Computed values

- surface decomposition of CH₂CH* to CH₂C* + H* on the Si termination of NbSi₂(10-12): RPBE//rev-vdW-DF2 (remark: the barrier may be far too high, as the path may not begin at the reactant's lowest pose) activation barrier from the adsorbed reactant 0.95 eV
- amorphous InGaZnO₄, Zn atom (bonded to 4 O; 3.51 Å from the defect) at interstitial H (charge -1; as a hydroxyl; nearest metals Ga at 2.4 Å, Zn at 2.6 Å, In at 2.8 Å, Ga at 3.1 Å and Zn at 3.3 Å): LAK on r2SCAN geometries (remark: such values missed their lab check; a learned potential made the glass; metals trap two of the electrons, and in HSE06 such forms are almost never as stable as charge +1; includes a lasting rearrangement of the glass) quadrupole coupling C_Q of ⁶⁷Zn 33.0 MHz